Computed values

Task: estimate the r²SCAN+rVV10 result for CsErCdTe3 in Cmcm.
Answer: modulus of elasticity in shear 15 GPa and Young's modulus of elasticity 37 GPa

Task: estimate the r2SCAN meta-GGA result for NiAl2 in Fm-3m, #225.
Answer: modulus of elasticity in shear 58 GPa and Young's modulus of elasticity 151 GPa

Q: What does r2SCAN meta-GGA give for Mn6Ga2C in P4/mmm, #123?
A: The modulus of elasticity in shear is 67 GPa and the Young's modulus of elasticity is 164 GPa.

As measured, SnSe (Pnma) has a shear modulus of 9.7 GPa (ultrasonic pulse echo). As measured, SnSe (α, Pnma) has a Young's modulus of 39 GPa.
Task: estimate the r²SCAN+rVV10 result for rock-salt SnSe in Fm-3m.
Answer: modulus of elasticity in shear 33 GPa and Young's modulus of elasticity 83 GPa